Q: What does DFT-PBE give for hexagonal C2 Si1 Ti1 (101̄0) (P6₃mc) (14.0 Å film)?
A: The ionization potential is 4.9 eV.

Q: What does PBE0 give for the (100) face of tetragonal AlGaN₂ (aluminum gallium nitride) (P4̄m2) (14.1 Å film)?
A: The calculated band gap is 4.1 eV.

Q: What does PET-MAD-S 1.6 (machine-learned potential) give for monoclinic Cd10 S1 Se1 Te8 (Cm)?
A: The formation energy is -0.6 eV per atom.

Task: estimate the DFT-HSE06 result for a sheet of ZrTe₂ (zirconium telluride) (remark: doubtful: the k-points may have missed a band edge, or a crossing of bands).
Answer: electron affinity 4.8 eV

Task: estimate the PBE+D3(BJ) result for monoclinic Ca1 Cd1 H4 O4 (P2/m).
Answer: lowest optical phonon at the zone centre (negative if imaginary) 96.48 cm⁻¹ and mean electronic relative permittivity 3.083

Q: What does HSE06@PBE give for InGaO3 (R-3)?
A: The calculated smallest direct gap is 3.474 eV.
In the lab, InGaO3 (β-Ga2O3 type, C2/m) shows a band gap of 3.3 eV (approximate).

Task: estimate the PET-OMat-S (machine-learned potential) result for orthorhombic intermetallic PtNiAl₂ (Pmn2₁).
Answer: formation energy -0.8 eV per atom

Q: What does DFT-PBE give for a V_{Ni}× center in rhombohedral CdNiO₂ (cadmium nickel oxide) (R3̄m) (28-atom cell)?
A: The density of states within about 0.4 eV of the Fermi level is 0.346 states/eV per atom, the spin polarisation near the Fermi level is 45.66 %, the net spin moment of the cell is 10.06 μB and the largest spin moment on one atom is 1.299 μB.